DFT results

crystal & system & method & remark & result \\
\hline
(101) face of alpha-cristobalite SiO$_{2}$ carrying 4.9 hydroxyls per square nanometre as single silanols & N atom (in C9H27N3Sn; bonded to H, 2 C and Sn; donating an H bond to O) of reacted Sn(iPr)(NMe2)3 (turned into C9H27N3Sn (with H2 from the slab, on O)), surface coverage 0.61 nm⁻² & HSE06 ΔSCF on r2SCAN+rVV10 geometries & not checked against measurements; other products may be lower & core-level N 1s binding-energy shift (relative to N bonded to 2 C and Sn in gaseous Sn(iPr)(NMe2)3) 2.66 eV \\
reaction CuCl* + SiH3* → Cu* + SiH3Cl* on Cu(111) & - & harmonic transition-state theory on RPBE//rev-vdW-DF2 & the saddle is only one stage's, and another may be higher; DFT didn't follow the whole path & log10 of the forward rate constant in site⁻¹ s⁻¹ at 200 °C and unit coverages 6.0; log10 of the forward rate constant in site⁻¹ s⁻¹ at 300 °C and unit coverages 6.9; log10 of the forward rate constant in site⁻¹ s⁻¹ at 400 °C and unit coverages 7.6; log10 k$_{b}$ (s⁻¹ per site, unit coverages) at 300 °C 12.1 \\
the gas-phase dissociative ionization e⁻ + Ir(CO)(PH3) → Ir(PH3)⁺ + CO + 2 e⁻ & - & PBE0-D3(BJ)//ωB97X-D3(BJ) & not checked against measurements & minimum energy thermochemically required for the reaction at 0 K 9.90 eV \\
gaseous Ir(PF3)2⁺ & singlet, cation of: bis(trifluorophosphine)iridium & ωB97X-D3(BJ) & - & Ir partial atomic charge (Hirshfeld) 0.26 e; Hirshfeld charge on each trifluorophosphine ligand 0.37 e \\